{"formula": "TaN", "sg": "P-62m", "case": "dissolved Rh, chemical-potential range limited by precipitation of the pure elements or by vacancies forming spontaneously, without other compounds as competing phases", "xc": "optB86b-vdW on r2SCAN geometries", "remark": "the same calculation in r2SCAN missed its lab check; may not be converged with the cell's size; this route is in doubt", "Ta-rich equilibrium activation enthalpy of diffusion via V_Ta, with its most stable site as the zero of energy [eV]": 6.36, "Q (V_Ta mechanism, equilibrium, N-rich, from the most stable site) [eV]": 3.68}